the Ba3AlO5(112) surface in I4/mcm was studied in r2SCAN, where its vacuum work function equals 3.03 eV. the Ta3Al2Si4(001) surface in C2 was studied in r2SCAN, where its vacuum work function equals 4.09 eV. Within r2SCAN, the TiWTc2(331) surface in Fm-3m is found to have a vacuum work function of 4.22 eV. Within r2SCAN, the B19 WIr(011) surface in Pmma is found to have a vacuum work function of 4.74 eV. the Y2GeAs(010) surface in Cmcm was studied in r2SCAN, where its vacuum work function equals 3.84 eV. Within r2SCAN, the Zr2Cu2Si3(001) surface in P4/nmm is found to have a vacuum work function of 5.01 eV. the CeRu2B2(101) surface in Fddd was studied in r2SCAN, where its vacuum work function equals 3.74 eV. the BaNbS3(21-30) surface in P6_3/mmc was studied in PBEsol, where its vacuum work function equals 4.04 eV.